formula, space group, functional, remark, result
Ge2HfTi3, "Fmm2, no. 42", PBEsol, -, "speed of sound (longitudinal, polycrystalline) 5.868 km/s; transverse elastic wave velocity in the polycrystal 3.529 km/s; θ_D from elastic constants 455.7 K"
Mn4RuTa, "F-43m, no. 216", PET-OMat-S (machine-learned potential), -, atomic volume 12.4 Å³/atom
AuInPd, "F-43m, no. 216", r2SCAN, doubtful: the cell and its end members may not have kept one structure, ΔH_mix relative to AuIn2 (Fm-3m) and AuPd2 (Fm-3m) -229.0 meV/atom
GeO4Si, "Cmmm, no. 65", PET-OMAD-S (machine-learned potential), without LO-TO splitting, maximum zone-center phonon frequency (no LO-TO splitting) 862 cm⁻¹